Calculated properties

MnFeCo14 in #65; DFT (r2SCAN); formation energy -0.1 eV per atom
FeRh5Ga4 in #123; DFT (r2SCAN); plasma frequency 3.45 eV; rms Fermi velocity 4.47 ×10⁵ m/s; resistivity times mean free path 20.7 ×10⁻¹⁶ Ω m²; lowest plasma frequency 1.88 eV; highest plasma frequency 4.01 eV; resistivity times mean free path along best axis 15.3 ×10⁻¹⁶ Ω m²
MgZn2S3 in #44; DFT (r2SCAN); electron mass (along a) 0.22 m_e; electron mass (along c) 0.24 m_e; electron mass (along b) 0.25 m_e
Cr2S3 (chromium(III) sulfide) in #11; DFT (r2SCAN); magnetic moment 0.0 μB per atom
Ba3AuZn3 in #12; DFT (r2SCAN); electrons per atom (filled shells, Ba 5p) 6.0; band centre from the Fermi level (filled shells, Ba 5p) -14.28 eV; electrons per atom (filled shells, Au 5d) 9.8; band centre from the Fermi level (filled shells, Au 5d) -4.77 eV; electrons per atom (filled shells, Zn 3d) 10; band centre from the Fermi level (filled shells, Zn 3d) -7.40 eV
Hf3NiPd3As4 in Pm; DFT (r2SCAN); field gradient Vzz (Ni) -0.97 ×10²¹ V/m²; field gradient's asymmetry (Ni) 0.94; quadrupole coupling size (Ni) 3.81 MHz; highest NQR line (Ni) 2.17 MHz
V4GaPN2 in #187; DFT (r2SCAN); field gradient Vzz (N) 0.43 ×10²¹ V/m²; field gradient's asymmetry (N) 0.04; quadrupole coupling size (N) 0.214 MHz; highest NQR line (N) 0.162 MHz
Pd6InBi in #123; DFT (r2SCAN); bulk modulus 153 GPa
TiCuAu in #107; DFT (r2SCAN); colour CIELAB (L*) 75; colour CIELAB (a*) -1; colour CIELAB (b*) 6; colour CIELAB (C*) 6
CdGa4Sb4Se in #160; r²SCAN + spin-orbit coupling; r2SCAN gap with the coupling 0.26 eV
Ba2Zn2Ge in #12; DFT (r2SCAN); volume 31 Å³ per atom
C6H8FeN8O2S2 in #15; r²SCAN+rVV10 shifted to the HSE06 gap; refractive index at long wavelengths 1.76; electronic permittivity 3.11; refractive index at 589 nm 1.80; birefringence at long wavelengths 0.313; birefringence at 589 nm 0.341; Abbe number 32
PrNi9Si2 in #141; DFT (r2SCAN); interband ε2 (0.5 eV) 88; interband ε2 (0.75 eV) 72; interband ε2 (1 eV) 58; interband ε2 (1.25 eV) 46; interband ε2 (1.5 eV) 38; interband ε2 (2 eV) 23
CaIrSb in Pnma; DFT (r2SCAN); elastic constant (C44) 56.8 GPa; elastic constant (C55) 29.9 GPa; elastic constant (C66) 28.8 GPa
Sr2Ir4SnAs3 in #115; DFT (r2SCAN); states at Fermi level with spin-orbit coupling 0.36 per eV per atom
TlRh(CO3)2 in #148; hybrid DFT (HSE06); calculated band gap 3.6 eV
La2Mg3Ni2Ga in #8; DFT (r2SCAN); volume 21 Å³ per atom
WGe2 (tungsten digermanide) in #62; DFT (r2SCAN); mean interband ε2 from 800 to 2500 nm 8.4
Mn3InC in Pm-3m; DFT (r2SCAN); field gradient Vzz (Mn) -10.5 ×10²¹ V/m²; field gradient's asymmetry (Mn) 0.00; quadrupole coupling size (Mn) 84.1 MHz; highest NQR line (Mn) 25.2 MHz; field gradient Vzz (In) 2.38 ×10²¹ V/m²; field gradient's asymmetry (In) 0.00
Rb3AcSb2Se6 in #12; r²SCAN+rVV10; field gradient Vzz (Ac) 15.4 ×10²¹ V/m²; field gradient's asymmetry (Ac) 0.05; field gradient Vzz (Sb) -1.28 ×10²¹ V/m²; field gradient's asymmetry (Sb) 0.02; quadrupole coupling size (Sb) 16.8 MHz; highest NQR line (Sb) 5.04 MHz
KCd2IO6 in R3; DFT (r2SCAN); electrons per atom (filled shells, O 2p) 5.1; band centre from the valence band top (filled shells, O 2p) -2.18 eV
CaZn2Al3 in P6/mmm; DFT (r2SCAN); unscreened plasma energy of free electrons 6.58 eV; lowest plasmon 13.27 eV; plasmonic quality −ε1/ε2 at 633 nm 0.35; sunlight absorbed by an opaque piece 28 %; daylight through a 10 nm film 16 %; width of hyperbolic range 0.00 eV
PH4Br (phosphonium bromide) in #129; r²SCAN+rVV10; nearest neighbours (P–H) 1.41 Å; nearest neighbours (H–Br) 2.60 Å
Cs2SrP2O6 in #166; hybrid DFT (HSE06); calculated least direct gap 6.92 eV; calculated band gap with spin-orbit coupling 6.37 eV